Task: estimate the r2SCAN+rVV10 result for the reaction SiH3CH3(g) → SiH2CH3* + H* (dissociative adsorption) at two neighbouring top atoms (bare C and bare C) on otherwise H-covered 4H-SiC(000-1) (lateral cell area of 0.98 nm²).
Answer: ΔZPE_ads before reaction 0.02 eV and zero-point energy correction to the reaction energy from the separated reactants to the product 0.17 eV

Task: estimate the B2GP-PLYP-D3(BJ)//ωB97X-D3(BJ) result for the gas-phase dissociative ionization e⁻ + SnH2(NHMe2) → SnH2⁺ (as loosely held pieces) + HNMe2 + 2 e⁻ (remark: not checked against measurements).
Answer: thermochemical reaction threshold ΔE(0 K) 8.71 eV

Task: estimate the scalar-relativistic Hartree-Fock result for an isolated pair of neutral O and Cs atoms (lowest electronic state found, relative to the separate atoms) (remark: not checked against measurements).
Answer: pair potential V(r) at r = 0.2 Å 8003.5 eV, pair potential V(r) at r = 0.25 Å 4934.1 eV, pair potential V(r) at r = 0.3 Å 3263.6 eV, pair potential V(r) at r = 0.35 Å 2279.8 eV, pair potential V(r) at r = 0.4 Å 1636.4 eV and pair potential V(r) at r = 0.45 Å 1189.4 eV

Q: What does PBE0-D3(BJ)/SMD//B3LYP-D4 give for the aqueous cleavage of the Si-Si bond of Si(BH3⁻)(SiH3)(OH)-SiH3 (a cluster model of silicon with boron) by HF2⁻ (direct mechanism with no adduct intermediate, 3 additional explicit waters, etchant concentration 1 mol/L) (remark: this method missed its lab check; continuum solvation is poor at so high a charge)?
A: The effective activation Gibbs energy at 25 °C (maximum rise above the lowest preceding minimum, reactants included) is 95.2 kJ/mol and the log10(k_Eyring/s⁻¹) per bond at 25 °C with 1 mol/L etchant is -3.9.

Q: What does r2SCAN + spin-orbit coupling + Boltzmann transport give for the calcium palladium phosphide CaPd₂P₂ (I4/mmm, No. 139) (remark: the same calculation in r2SCAN missed its lab check)?
A: The electron mean free path in the a direction at 295 K, as the ρλ product over the electron-phonon resistivity is 5.16 nm, the EMFP at 295 K, ∥ c (ρλ product / phonon-limited resistivity) is 8.20 nm, the current-weighted electron MFP along a at 295 K is 6.39 nm and the λe along c (current-weighted, T = 295 K) is 8.76 nm.

Task: estimate the B2GP-PLYP-D3(BJ)//ωB97X-D3(BJ) result for gaseous BClI (name: chloroiodoboron).
Answer: IP_ad 6.96 eV

Q: What does ωB97M-V//ωB97X-D3(BJ) give for the gas-phase dissociation MnO3Cl⁺ (rearranged) → MnO3⁺ (rearranged) + Cl (remark: not checked against measurements; unsure, as CCSD(T) disagrees; the double hybrid and the other functionals disagree; spin-contaminated)?
A: The E_diss at 0 K is 1.82 eV.

Task: estimate the r2SCAN+rVV10//rev-vdW-DF2 result for Ta(NH₂)F* → Ta(HF)(NH)* on the N-terminated ε-TaN(10-11) surface (remark: the same calculation in rev-vdW-DF2 missed its lab check).
Answer: forward activation barrier from the adsorbed reactant 2.63 eV

Q: What does r2SCAN+rVV10 give for HfO₂:Lu (Pca2₁, 6.25% cation-site substitution, 1.56% of O sites vacant for charge balance) (mechanically free, single Hf₃₀Lu₂O₆₃ SQS, monodomain, long axis as 1, polarization as 3, sign of P taken from the fluorite reference) (remark: not checked against measurements)?
A: The C44 is 92 GPa, the C55 is 89 GPa and the C66 is 127 GPa.

Task: estimate the r2SCAN result for Gd-doped monoclinic HfO₂ (P21/c) with Gd on 6.25% of cation sites and charge-compensating vacancies on 1.56% of O sites (fully relaxed Hf₃₀Gd₂O₆₃ supercell, one special quasi-random structure) (remark: not checked against measurements).
Answer: total energy relative to the ferroelectric orthorhombic phase (Pca21) -48.5 meV per formula unit

Q: What does r2SCAN+rVV10 give for H2 adsorbed on a full inhibitor layer of aniline (bound by aniline → C6H6N* + ½ H2; 4.5 per nm²) on TiN (100), bare (slab cell with a surface area of 1.78 nm²)?
A: The d_min(H_molecule–Ti_surface) is 2.20 Å and the adsorbate net charge from Bader analysis is -0.01 e.

Task: estimate the HSE06 (partly with r2SCAN force constants) + T-matrix and Boltzmann transport result for sodium on the boron site in boron nitride (BN) (F-43m, No. 216) (charge state +1, 3 unpaired electrons, free-carrier scattering neglected, defect concentration 1 × 10²⁰ cm⁻³) (remark: the same calculation in r2SCAN missed its lab check on dopants that give free carriers; the defect's scattering is probably a little low; leaves out scattering by the defect's spin or reorientation; from a small supercell, whose images affect the defect strongly).
Answer: lattice contribution to the thermal conductivity at 200 K 501 W/(m·K), lattice contribution to the thermal conductivity at 400 K 315 W/(m·K) and lattice contribution to the thermal conductivity at 600 K 266 W/(m·K)